Computed values

compound	case	functional	remark	r(F-Si) [Å]	surface–adsorbate F–Zr bond length [Å]
fluorine-passivated Si(100)-2×1 surface with a single F on every dimer atom	surface F atom (bonded to Si, and to Zr of the adsorbate; 0.3 Å above the adsorbate-free surface's top heavy atom) beside intact adsorbed ZrCp(NMe2)3, surface coverage 0.85 nm⁻²	r²SCAN+rVV10	at best metastable, as a reacted form is lower	1.90	2.29